| Compound | Space group | Case | Functional | Remark | Result |
|---|---|---|---|---|---|
| calcium tetraborate (CaB4O7) | Pmn21 | Sb-on-Ca substitution, substituted fraction x = 1/4 | DFT (PBEsol) | - | net magnetic moment of the simulation cell (spin only) 1 μ_B; largest local magnetic moment (spin contribution) 0.267 μ_B |
| CrPt6Ni | P4/mmm | neutral Pt vacancy (next to 4 Ni and 8 Pt), 32-atom cell | r2SCAN meta-GGA | doubtful: two programs disagree under PBEsol | net magnetic moment of the simulation cell (spin only) 18.21 μ_B |
| Ca2Cr2O5 | Cm | Co-on-Cr substitution (4-fold site), substituted fraction x = 1/8 | r²SCAN+rVV10 | not the ground state | net magnetic moment of the simulation cell (spin only) 23 μ_B; largest local magnetic moment (spin contribution) 2.502 μ_B |
| CsNbP2O8 | C2/m | neutral H interstitial, 36-atom cell | DFT (PBEsol) | doubtful | net magnetic moment of the simulation cell (spin only) 1 μ_B |
| K3H2F | I4/mmm | neutral H vacancy, 30-atom cell | DFT (PBEsol) | - | net magnetic moment of the simulation cell (spin only) 1 μ_B; largest local magnetic moment (spin contribution) 0.021 μ_B |
| LaIn2BiTe4 | P2/m | Ti substituting for Bi, 1 in 4 | B3PW91 | doubtful: the moment doesn't fit the electron count, so bands are partly filled on this k-mesh | net magnetic moment of the simulation cell (spin only) 2 μ_B; largest local magnetic moment (spin contribution) 1.518 μ_B |
| monoclinic CaGe2O5 | - | Ir-on-Ca substitution, substituted fraction x = 1/4 | DFT (PBEsol) | - | net magnetic moment of the simulation cell (spin only) 1 μ_B; largest local magnetic moment (spin contribution) 0.546 μ_B |
| O5SrV2 | P21/m | Y-on-Sr substitution, substituted fraction x = 1/4 | vdW-DF | doubtful | net magnetic moment of the simulation cell (spin only) 0.002 μ_B; largest local magnetic moment (spin contribution) 1.153 μ_B |
| Br6In2KSc | R3 | Cd-on-In substitution (site 2 of 2), substituted fraction x = 1/6 | DFT-LDA | doubtful: the moment doesn't fit the electron count, so bands are partly filled on this k-mesh | net magnetic moment of the simulation cell (spin only) 0.748 μ_B; largest local magnetic moment (spin contribution) 0.161 μ_B |
| huntite-type Al3B4O12Yb | - | neutral B vacancy (site 1 of 2), supercell size: 40 atoms | TASK | 4f levels left out; 4f moments left out | net magnetic moment of the simulation cell (spin only) 3 μ_B; largest local magnetic moment (spin contribution) 0.827 μ_B |
| Br2CsTl | R-3m | neutral Tl self-interstitial, supercell size: 28 atoms | DFT (PBEsol) | - | net magnetic moment of the simulation cell (spin only) 1 μ_B; largest local magnetic moment (spin contribution) 0.159 μ_B |
| Mn3O6W | R3 | Au-on-Mn substitution (site 2 of 3), substituted fraction x = 1/12 | DFT (PBEsol) | - | net magnetic moment of the simulation cell (spin only) 16 μ_B; largest local magnetic moment (spin contribution) 4.054 μ_B |